Simulation summary

| Formula | Space group | Method | Result |
|---|---|---|---|
| silver bismuth titanium oxide (AgBiTi2O6) | R3, no. 146 | DFT-HSE06 | E_form -2.16 eV atom⁻¹ |
| potassium magnesium chloride (K6MgCl8) | Cmce, no. 64 | DFT-r2SCAN | magnetic moment per atom 0.00 Bohr magnetons per atom |